r2SCAN on r2SCAN+rVV10 geometries gives the reaction Si-O + HCl → Si-Cl + H-O of one molecule with one Si-O bond in silicon oxycarbide (amorphous, 9 at% C, 0 at% H, model formula Si42C10O64) (lowest located in a site search for this bond type) (remark: the same calculation in r2SCAN+rVV10 missed its lab check on reaction energies; the glass is a bond-switching model) a ΔE_rxn (vs. free molecule + empty glass, negative = favourable) of -0.79 eV.